First-principles data

Compound, Space group, Method, Bulk modulus [GPa]
GdMnNi2Cu2 intermetallic, Imm2, r²SCAN, 127
Y6Bi5Te7 (yttrium bismuth telluride), C222, r2SCAN+rVV10, 64
RbLi2ErCl6, P312, r2SCAN+rVV10, 18
LaTiN2 (lanthanum titanium nitride), Pnma, PBEsol, 177